formula, space group, case, theory, remark, result
MnFe4Pt4Ni, "P4mm, No. 99", -, PBEsol, -, electronic DOS in a window of about ±0.2 eV centered on the Fermi energy 0.720 states/eV per atom; spin polarization near EF -33.97 %; maximum site-projected spin moment 3.401 μ_B
RuPtRhAl, "F-43m, No. 216", -, MVS, -, mean magnitude of the group velocity on the Fermi surface 2.097 10⁵ m/s
SnGe2SeTe2, "P-3m1, No. 164", +3% biaxial strain in the (11-20) plane, LDA, -, electronic DOS in a window of about ±0.2 eV centered on the Fermi energy 0.032 states/eV per atom
InBi, P4/nmm, +2% uniaxial strain along [110], r2SCAN, -, "elastic strain energy 1.301 meV per atom; uniaxial stress (+ tensile, − compressive) 0.659 GPa"
SnPtS2Se2, "Pm, No. 6", on the lattice of TiPtS2Se2, evGW0@PBEsol, -, calculated minimum vertical band gap 1.250 eV
cubic K2TeBr6, "Fm-3m, No. 225", "-3% uniaxial strain along [001], other dimensions held", HSE06, -, electron effective mass 0.38 m₀
LaSO, "Cmce, No. 64", -3.6% biaxial strain in the (010) plane, PBEsol+D3(BJ), -, electron effective mass 0.61 m₀
SnPt3S8, "P-3m1, No. 164", -, r2SCAN+D3(BJ), -, "crystallographic density Dx 6.781 g/cm³; mean nearest-neighbour distance 2.430 Å; lattice parameter a 3.575 Å; unit-cell edge length c 21.25 Å; ⟨dNN⟩ (S site, 3-fold coordination) 2.431 Å"
YAgCuPb, "F-43m, No. 216", -, r2SCAN, -, reflectivity at 589 nm 63.67 %; refractive index at a wavelength of 589 nm 2.822; extinction coefficient κ (λ = 589 nm) 4.058; refractive index at a wavelength of 193 nm 0.838; extinction coefficient κ (λ = 193 nm) 2.022
Ga6NP4As, "P3m1, No. 156", -, BEEF-vdW, -, lowest zone-centre optic mode frequency (negative when imaginary) 34.05 1/cm
PrScSb, "I4/mmm, No. 139", -, PET-OMat-S (machine-learned potential), without LO-TO splitting, highest phonon wavenumber at q = 0 (without LO–TO splitting) 209 1/cm
HgZnSSe, R3m, -, PBEsol, -, lattice parameter a 4.033 Å; unit-cell edge length c 20.28 Å; crystallographic density Dx 6.574 g/cm³; mean nearest-neighbour distance 2.442 Å; smallest first-neighbour distance of mercury 2.506 Å; longest Hg bond length in the first coordination shell 2.613 Å
VPO5, "P42/mbc, No. 135", +2% uniaxial strain along [001], r2SCAN, -, electron effective mass 3.02 m₀
GeH3Br, "Cmc21, No. 36", -, HSEsol, -, calculated minimum vertical band gap 5.376 eV
AuS2Br, "C2221, No. 20", -, SCAN+rVV10, -, atomic volume 25.8 Å³ per atom
TiReFe4, "F-43m, No. 216", -, PET-OMat-S (machine-learned potential), -, VRH shear modulus G 84.35 GPa; VRH Young's modulus 217.2 GPa; second-order elastic constant C11 262.7 GPa; second-order elastic constant C12 123.9 GPa; second-order elastic constant C44 96.11 GPa; Poisson's ratio (Hill) 0.287